Simulation summary

Formula	Space group	Method	Result
monoclinic Co₇Al₃	C2/m, #12	DFT (r2SCAN)	degree of current spin polarization (negative when minority-spin dominated) 82 %; min. plasma freq. over all directions 4.97 eV; highest Drude plasma frequency along any direction 5.92 eV; bulk resistivity times mean free path, ρ0λ 11.1 10⁻¹⁶ Ω m²; best-axis resistivity scaling figure of merit ρ0 × λ 8.3 10⁻¹⁶ Ω m²; ρλ along the worst axis 14.6 10⁻¹⁶ Ω m²
orthorhombic Y₃Cu₄Si₄	Immm, #71	DFT (r2SCAN)	degree of current spin polarization (negative when minority-spin dominated) 0.00 %; min. plasma freq. over all directions 2.43 eV; highest Drude plasma frequency along any direction 3.89 eV; bulk resistivity times mean free path, ρ0λ 30.4 10⁻¹⁶ Ω m²; best-axis resistivity scaling figure of merit ρ0 × λ 21.8 10⁻¹⁶ Ω m²; ρλ along the worst axis 49.8 10⁻¹⁶ Ω m²
τ-MnAl	P4/mmm, #123	DFT (r2SCAN)	degree of current spin polarization (negative when minority-spin dominated) 0.00 %; min. plasma freq. over all directions 3.32 eV; highest Drude plasma frequency along any direction 5.44 eV; bulk resistivity times mean free path, ρ0λ 15.2 10⁻¹⁶ Ω m²; best-axis resistivity scaling figure of merit ρ0 × λ 9.4 10⁻¹⁶ Ω m²; ρλ along the worst axis 22.2 10⁻¹⁶ Ω m²
B82-Zr₂Al	-	DFT (r2SCAN)	degree of current spin polarization (negative when minority-spin dominated) 0.00 %; min. plasma freq. over all directions 3.47 eV; highest Drude plasma frequency along any direction 4.68 eV; bulk resistivity times mean free path, ρ0λ 12.7 10⁻¹⁶ Ω m²; best-axis resistivity scaling figure of merit ρ0 × λ 9.4 10⁻¹⁶ Ω m²; ρλ along the worst axis 15.4 10⁻¹⁶ Ω m²
rhombohedral Sc₂Co₂Ni₁₅	R3̄m, #166	DFT (r2SCAN)	degree of current spin polarization (negative when minority-spin dominated) 59 %; min. plasma freq. over all directions 3.29 eV; highest Drude plasma frequency along any direction 3.41 eV; bulk resistivity times mean free path, ρ0λ 14.4 10⁻¹⁶ Ω m²; best-axis resistivity scaling figure of merit ρ0 × λ 13.5 10⁻¹⁶ Ω m²; ρλ along the worst axis 14.8 10⁻¹⁶ Ω m²
tetragonal Mn₃Al₅	P4/mmm, #123	DFT (r2SCAN)	degree of current spin polarization (negative when minority-spin dominated) 0.00 %; min. plasma freq. over all directions 2.50 eV; highest Drude plasma frequency along any direction 4.00 eV; bulk resistivity times mean free path, ρ0λ 19.8 10⁻¹⁶ Ω m²; best-axis resistivity scaling figure of merit ρ0 × λ 16.5 10⁻¹⁶ Ω m²; ρλ along the worst axis 33.2 10⁻¹⁶ Ω m²
monoclinic Fe₃Al₈	C2/c, #15	DFT (r2SCAN)	degree of current spin polarization (negative when minority-spin dominated) 0.00 %; min. plasma freq. over all directions 1.18 eV; highest Drude plasma frequency along any direction 1.66 eV; bulk resistivity times mean free path, ρ0λ 57.4 10⁻¹⁶ Ω m²; best-axis resistivity scaling figure of merit ρ0 × λ 45.7 10⁻¹⁶ Ω m²; ρλ along the worst axis 79.8 10⁻¹⁶ Ω m²
tetragonal MnAl₄	I4/m, #87	DFT (r2SCAN)	degree of current spin polarization (negative when minority-spin dominated) 0.00 %; min. plasma freq. over all directions 3.66 eV; highest Drude plasma frequency along any direction 4.39 eV; bulk resistivity times mean free path, ρ0λ 15.0 10⁻¹⁶ Ω m²; best-axis resistivity scaling figure of merit ρ0 × λ 12.1 10⁻¹⁶ Ω m²; ρλ along the worst axis 17.0 10⁻¹⁶ Ω m²
orthorhombic RuIr₂	Immm, #71	DFT (r2SCAN)	degree of current spin polarization (negative when minority-spin dominated) 0.00 %; min. plasma freq. over all directions 8.89 eV; highest Drude plasma frequency along any direction 9.72 eV; bulk resistivity times mean free path, ρ0λ 4.5 10⁻¹⁶ Ω m²; best-axis resistivity scaling figure of merit ρ0 × λ 4.1 10⁻¹⁶ Ω m²; ρλ along the worst axis 4.8 10⁻¹⁶ Ω m²
Ba2AgAl7	P4mm	DFT (r2SCAN)	degree of current spin polarization (negative when minority-spin dominated) 0.00 %; min. plasma freq. over all directions 2.92 eV; highest Drude plasma frequency along any direction 4.11 eV; bulk resistivity times mean free path, ρ0λ 22.7 10⁻¹⁶ Ω m²; best-axis resistivity scaling figure of merit ρ0 × λ 19.3 10⁻¹⁶ Ω m²; ρλ along the worst axis 35.1 10⁻¹⁶ Ω m²
tetragonal Fe₃Ni₁₃	P4/mmm, #123	DFT (r2SCAN)	degree of current spin polarization (negative when minority-spin dominated) 76 %; min. plasma freq. over all directions 5.98 eV; highest Drude plasma frequency along any direction 6.11 eV; bulk resistivity times mean free path, ρ0λ 9.2 10⁻¹⁶ Ω m²; best-axis resistivity scaling figure of merit ρ0 × λ 8.4 10⁻¹⁶ Ω m²; ρλ along the worst axis 11.3 10⁻¹⁶ Ω m²
hexagonal Ba₂RhCu	P6₃/mmc, #194	r²SCAN+rVV10	degree of current spin polarization (negative when minority-spin dominated) 0.00 %; square root of the Fermi-surface average of v_F² 4.24 10⁵ m/s; min. plasma freq. over all directions 1.76 eV; bulk resistivity times mean free path, ρ0λ 52.3 10⁻¹⁶ Ω m²; best-axis resistivity scaling figure of merit ρ0 × λ 35.9 10⁻¹⁶ Ω m²; ρλ along the worst axis 67.7 10⁻¹⁶ Ω m²
FeAlSi	I4mm	DFT (r2SCAN)	degree of current spin polarization (negative when minority-spin dominated) 0.00 %; min. plasma freq. over all directions 1.47 eV; highest Drude plasma frequency along any direction 3.74 eV; bulk resistivity times mean free path, ρ0λ 28.0 10⁻¹⁶ Ω m²; best-axis resistivity scaling figure of merit ρ0 × λ 20.7 10⁻¹⁶ Ω m²; ρλ along the worst axis 98.2 10⁻¹⁶ Ω m²
tetragonal Mn₄FeAl₅	P4/mmm, #123	DFT (r2SCAN)	degree of current spin polarization (negative when minority-spin dominated) 0.00 %; min. plasma freq. over all directions 2.96 eV; highest Drude plasma frequency along any direction 3.26 eV; bulk resistivity times mean free path, ρ0λ 18.9 10⁻¹⁶ Ω m²; best-axis resistivity scaling figure of merit ρ0 × λ 18.3 10⁻¹⁶ Ω m²; ρλ along the worst axis 20.2 10⁻¹⁶ Ω m²
monoclinic Ni₅Ge₃	C2/c, #15	DFT (r2SCAN)	degree of current spin polarization (negative when minority-spin dominated) 0.00 %; min. plasma freq. over all directions 3.19 eV; highest Drude plasma frequency along any direction 3.65 eV; bulk resistivity times mean free path, ρ0λ 14.0 10⁻¹⁶ Ω m²; best-axis resistivity scaling figure of merit ρ0 × λ 12.8 10⁻¹⁶ Ω m²; ρλ along the worst axis 15.3 10⁻¹⁶ Ω m²
trigonal Fe₃Co₄Ge₂	P3̄m1, #164	DFT (r2SCAN)	degree of current spin polarization (negative when minority-spin dominated) 89 %; min. plasma freq. over all directions 5.11 eV; highest Drude plasma frequency along any direction 5.79 eV; bulk resistivity times mean free path, ρ0λ 11.8 10⁻¹⁶ Ω m²; best-axis resistivity scaling figure of merit ρ0 × λ 10.8 10⁻¹⁶ Ω m²; ρλ along the worst axis 14.5 10⁻¹⁶ Ω m²